Simulation summary

formula  case  method  result
gaseous AsOI  name: iodooxoarsenic  ωB97X-D3(BJ)  r(As-O) 1.602 Å; r(As-I) 2.533 Å; I–As–O angle 107 degrees
gaseous AsOF⁺  doublet, cation of: fluorooxoarsenic  ωB97X-D3(BJ)  r(As-O) 1.714 Å; r(As-F) 1.667 Å; F–As–O angle 96 degrees
the transition state in the aqueous cleavage of the As-O bond of As(OH)2-OAs(OH)2 (a cluster model of the native oxide of a III-V compound of As) by HF  3 further explicit waters, etchant at 1 mol/L, direct path with no adduct; at this point: As-F forms, As-O breaks and 4 H transfers  B3LYP-D4/C-PCM  length of the As–O bond to the leaving group 1.909 Å; imaginary frequency magnitude 540 cm⁻¹; bond-forming As–F distance 2.226 Å; forming bond–leaving group bond angle 168 degrees
gaseous As(OEt)2  name: diethoxoarsenic  ωB97X-D3(BJ)  central atom–ligand distance d(As–O) 1.776 Å; angle subtended at As by two O atoms 100 degrees
gaseous As(OH)  -  PBE0-D3(BJ)  r(As-O) between the central atom and the ligand 1.782 Å; IAO atomic charge at the As center 0.36 e; net Bader charge on the As center 0.57 e
gaseous AsOI⁺  doublet, cation of: iodooxoarsenic  ωB97X-D3(BJ)  r(As-O) 1.575 Å; r(As-I) 2.811 Å; I–As–O angle 96 degrees
gaseous AsO2F  name: fluorodioxoarsenic  ωB97X-D3(BJ)  central atom–ligand distance d(As–O) 1.592 Å; r(As-F) 1.699 Å; F–As–O angle 111 degrees; angle subtended at As by two O atoms 138 degrees
gaseous AsOF2⁺  singlet, cation of: difluorooxoarsenic  ωB97X-D3(BJ)  r(As-O) 1.568 Å; central atom–ligand distance d(As–F) 1.641 Å; angle subtended at As by two F atoms 103 degrees; F–As–O angle 128 degrees
gaseous AsO  name: arsenic monoxide  ωB97X-D3(BJ)  r(As-O) 1.611 Å